Simulation summary

Calculations on an In atom (bonded to 6 O at 2.03 to 2.27 Å) in a-InGaZnO4 (cooling rate 270 K/ps) (defect-free, melt-quenched sample 3) with LAK on r²SCAN geometries (remark: such values missed their lab check, which had only other elements; a learned potential made the glass) yield a quadrupole coupling C_Q of ¹¹⁵In of 233 MHz.